## PdB₂O₄ (C2/c)
PBEsol+DMFT results
long-time d-shell moment in the paramagnet (maximum over sites): 1.707 μ_B
max. d-shell μ_inst: 1.779 μ_B

## HfTi₂IrAu₂Al₃ (Amm2)
PBEsol+DMFT results
long-time d-shell moment in the paramagnet (maximum over sites): 0.196 μ_B
max. d-shell μ_inst: 1.610 μ_B
quasi-particle mass in units of the bare band mass: 1.135

## TaVSn₂ (I4mm), P = 3 GPa
PBEsol+DMFT results
long-time d-shell moment in the paramagnet (maximum over sites): 0.383 μ_B
max. d-shell μ_inst: 1.873 μ_B
quasi-particle mass in units of the bare band mass: 1.229

## MnCaSe₂ (R-3m)
PBEsol+DMFT results
remark: not the ground state
long-time d-shell moment in the paramagnet (maximum over sites): 4.815 μ_B
max. d-shell μ_inst: 4.834 μ_B

## YRhIn₂ (Cmcm)
PBEsol+DMFT results
long-time d-shell moment in the paramagnet (maximum over sites): 0.000 μ_B
max. d-shell μ_inst: 1.147 μ_B
quasi-particle mass in units of the bare band mass: 1.024

## 2H-MoTe2 (P63/mmc), -1% uniaxial strain along [0001]
PBEsol+DMFT results
long-time d-shell moment in the paramagnet (maximum over sites): 0.000 μ_B
max. d-shell μ_inst: 1.786 μ_B

## VSn3 (I4/mmm)
PBEsol+DMFT results
long-time d-shell moment in the paramagnet (maximum over sites): 3.349 μ_B
max. d-shell μ_inst: 3.541 μ_B

## Ta₂VN₃ (Cm), in the Ta₂NbN₃ lattice
PBEsol+DMFT results
long-time d-shell moment in the paramagnet (maximum over sites): 0.048 μ_B
max. d-shell μ_inst: 1.681 μ_B
quasi-particle mass in units of the bare band mass: 1.183